According to HSEsol, the (010) yttrium niobate surface [P2/c] (film 16.2 angstroms in thickness) has a conduction band minimum below the vacuum level of 3.53 eV.